DFT results

Within r2SCAN+rVV10, AgTe2 (space group P63/mmc) is found to have an Ag 4d PDOS at EF (states/eV/Ag atom) of 0.14, a Te 5s PDOS at EF (states/eV/Te atom) of 0.015 and a Te 5p PDOS at EF (states/eV/Te atom) of 0.58.
PbCl2-type BaBrCl was studied in r2SCAN+rVV10, where its first-order pressure coefficient of the electronic gap equals -161 meV/GPa, its calculated band gap volume deformation potential equals 3.49 eV, its calculated derivative of the smallest direct gap with respect to ln V equals 2.76 eV and its B equals 21.7 GPa.
Within r2SCAN+rVV10, TlBiSnS3 (space group P21/m) is found to have a principal EFG component Vzz at the Sn site of -14.8 ×10²¹ V/m² and a (Vxx − Vyy)/Vzz at the Sn site of 0.23.
Within HSE06, Sm₅Nb₂O₁₂ (space group #12) (remark: 4f levels left out) is found to have a calculated smallest valence-to-conduction band separation at the same k-point of 1.81 eV.
Sc₄TaCo₅ (space group #123) was studied in r²SCAN, where its formation energy per atom equals -0.29 eV atom⁻¹.
CsTa₂(P₃O₁₀)(PO₄)₂ (space group #2) was studied in r²SCAN, where its principal EFG component Vzz at the Cs site equals 9.51 ×10²¹ V/m², its (Vxx − Vyy)/Vzz at the Cs site equals 0.41, its Cs quadrupolar coupling constant CQ (absolute value) equals 0.788 MHz and its highest nuclear quadrupole resonance frequency of cesium equals 0.166 MHz.
Within r2SCAN shifted to the HSE06 gap + SOC, PbYInBr6 (space group P-31c) is found to have a static refractive index n(0) of 2.07, an electronic dielectric constant of 4.27, an index of refraction at 589 nm of 2.18, a long-wavelength Δn of 0.051, a birefringence (λ = 589 nm) of 0.059 and an Abbe coefficient of 11.
AuVSe₂ (space group #194) was studied in r²SCAN, where its distance to the convex hull equals 69 meV/atom, its crystal binding energy relative to isolated atoms equals 3.88 eV atom⁻¹, its density equals 8.08 g/cm3 and its energy of formation including the spin-orbit interaction equals -0.582 eV atom⁻¹.
Na3PmEr2S6 (space group C2/m) was studied in r2SCAN shifted to the HSE06 gap (remark: 4f levels left out), where its optical absorption edge at 1 μm⁻¹ (direct transitions only) equals 3.95 eV, its calculated absorption onset relative to the band gap equals 0.76 eV, its optical absorption edge at 10 μm⁻¹ (direct transitions only) equals 4.03 eV, its coefficient of direct absorption for 589 nm light equals 0.00 per μm and its ideal PCE at 0.5 μm absorber thickness (direct transitions only) equals 0.1 %.
Within r2SCAN+rVV10, ordered Mg₀.₅Hg₀.₅Se (space group #31) is found to have an average atomic basin volume of magnesium from Bader analysis of 6.8 Å³, an average atomic basin volume of mercury from Bader analysis of 27.0 Å³ and an average atomic basin volume of selenium from Bader analysis of 38.0 Å³.
Within r2SCAN+rVV10, BaPdScTe₃ (space group #11) is found to have a calculated band gap of 0.00 eV.
Within r²SCAN, SrPt4Bi (space group F-43m) is found to have an average QTAIM charge of Sr of 1.38 e, an average QTAIM charge of Pt of -0.51 e and an average QTAIM charge of Bi of 0.67 e.
Ba3MnTi2O9 (space group P63mc) was studied in HSE06, where its calculated band gap equals 3.68 eV.
LiHgVO4 (space group P-421m) was studied in r2SCAN+rVV10, where its ab-plane hole mass equals 3.1 m0 and its hole effective mass along c equals 10 m0.
Ni₅Zn (space group #189) was studied in r²SCAN, where its ε2 at 0.5 eV excluding the intraband (Drude) term equals 72, its ε2 at 0.75 eV excluding the intraband (Drude) term equals 49, its ε2 at 1 eV excluding the intraband (Drude) term equals 41, its ε2 at 1.25 eV excluding the intraband (Drude) term equals 32, its ε2 at 1.5 eV excluding the intraband (Drude) term equals 26 and its ε2 at 2 eV excluding the intraband (Drude) term equals 17.
Within r2SCAN+rVV10 shifted to the HSE06 gap, LaAsTe (space group #62) is found to have an index of refraction for a-polarized light (589 nm) of 4.18, a RI at 589 nm (along b) of 4.33 and a refractive index at 589 nm for light polarized along c of 3.73.
Within r²SCAN, Ba2SrTaO6 (space group C2/m) is found to have a Sr quadrupolar coupling constant CQ (absolute value) of 27.3 MHz, a highest nuclear quadrupole resonance frequency of strontium of 4.55 MHz, a principal EFG component Vzz at the Ta site of -3.44 ×10²¹ V/m², a (Vxx − Vyy)/Vzz at the Ta site of 0.46, a Ta quadrupolar coupling constant CQ (absolute value) of 264 MHz and a highest nuclear quadrupole resonance frequency of tantalum of 55.3 MHz.
Within r²SCAN, PdPt₁₂Zn₃ (space group #123) is found to have an ε2 at 3 eV excluding the intraband (Drude) term of 13 and an ε2 at 5 eV excluding the intraband (Drude) term of 4.7.
Within r²SCAN, HfVAl (space group #74) is found to have a calculated Eg (with SOC) of 0.00 eV.
Within r²SCAN, the 119Sn Mössbauer spectrum of Hf10AuSn7 (space group P-31m) is found to have a ⟨δ⟩ relative to CaSnO₃ or SnO₂ of 1.66 mm/s.
Within r2SCAN+rVV10, CsErTa6Br18 (space group P-31c) (remark: 4f levels left out) is found to have a distance to the convex hull of 0.0 meV/atom, a density of 6.41 g/cm3 and an energy of formation including the spin-orbit interaction of -1.293 eV atom⁻¹.
AgPdZr₂F₁₁ (space group #12) was studied in r²SCAN, where its average QTAIM charge of Ag equals 0.85 e, its average QTAIM charge of Pd equals 1.42 e, its average QTAIM charge of Zr equals 2.89 e and its average QTAIM charge of F equals -0.73 e.
Hf₂CoCu (space group #225) was studied in r²SCAN, where its formation energy per atom equals -0.24 eV atom⁻¹.
Within r²SCAN, ZrCrPt₆ (space group #123) is found to have a D(EF) of 0.90 per eV per atom.
Within r²SCAN, ScRhP (space group #62) is found to have a 400–700 nm absorption cross section per volume of a sphere in water in the small-particle limit of 12 μm²/μm³ and a 700–1350 nm absorption cross section per volume of a sphere in water in the small-particle limit of 4.8 μm²/μm³.
Within r²SCAN, Rb₃PrPm₂O₆ (space group #12) is found to have a conduction-band effective mass of 0.62 m0.
Nb₃Mo₄ (space group #139) was studied in r²SCAN, where its plasma frequency equals 7.37 eV, its vF,rms equals 7.93 ×10⁵ m/s, its interconnect figure of merit ρλ equals 7.65 ×10⁻¹⁶ Ω m², its minimum plasma frequency equals 6.83 eV, its maximum plasma frequency equals 7.62 eV and its product of bulk resistivity and mean free path (ρ0λ) along the optimal axis equals 7.17 ×10⁻¹⁶ Ω m².
Within r2SCAN+U, Cs₇Co₄F₁₅ (space group #14) is found to have a largest sphere-integrated spin magnetisation of 2.61 Bohr magnetons and a min E(other magnetic orders) − min E(altermagnetic orders) of -3.6 meV per magnetic atom.
La₃Rh₄Zn₄ (space group #71) was studied in r²SCAN, where its 3d-projected electron count per Zn site in the occupied bands equals 10 and its DOS-weighted average of E − EF over occupied Zn 3d states equals -7.24 eV.
Y₅MgAu₄ (space group #123) was studied in r²SCAN, where its Fermi-level density of states g(EF) in the presence of SOC equals 0.63 per eV per atom.
SrCoSb₂ (space group #11) was studied in r2SCAN+rVV10, where its magnetization M equals 0.00 μB/atom.
Sr₆CdSn(BO₃)₆ (space group #148) was studied in r²SCAN, where its 2p-projected electron count per B site in the occupied bands equals 1.0, its B 2p-band center vs. VBM (occupied states) equals -4.01 eV, its 2p-projected electron count per O site in the occupied bands equals 5.1 and its O 2p-band center vs. VBM (occupied states) equals -2.35 eV.